amorphous In-Ga-O with In:Ga = 1:2, Ga atom (bonded to 5 O; 3.96 Å from the defect) at interstitial H (charge -1; as a hydroxyl; nearest metals Ga at 2.5 Å, In at 2.7 Å, Ga at 2.8 Å, Ga at 3.0 Å and In at 3.1 Å) / HSE06 on r2SCAN geometries (remark: such values missed their lab check; a learned potential made the glass; metals trap two of the electrons, and in HSE06 such forms are almost never as stable as charge +1) / quadrupole coupling C_Q of ⁷¹Ga: -34.1 MHz
amorphous Ga-Zn-O with Ga:Zn = 2:1, Ga atom (neighbours O at 1.84, 1.90, 2.04 and 2.18 Å; H at 1.55 Å; nearest metal Ga at 2.85 Å; 1.55 Å from the defect) at an O vacancy holding one H (charge -1; as H on metal; the missing O was bonded to 3 Ga; nearest metals Ga at 1.7 Å, Ga at 1.8 Å, Ga at 2.2 Å, Zn at 2.9 Å and Ga at 3.1 Å) / LAK on r2SCAN geometries (remark: such values missed their lab check; a learned potential made the glass; metals trap two of the electrons) / quadrupole coupling C_Q of ⁷¹Ga: 25.7 MHz / field-gradient asymmetry η: 0.46